| crystal | symmetry | theory | frequency of the lowest Γ-point optical mode (negative values denote imaginary frequencies) [cm⁻¹] |
|---|---|---|---|
| Al<sub>2</sub>InNP<sub>2</sub> | Imm2, orthorhombic | DFT (PBEsol) | 121.9 |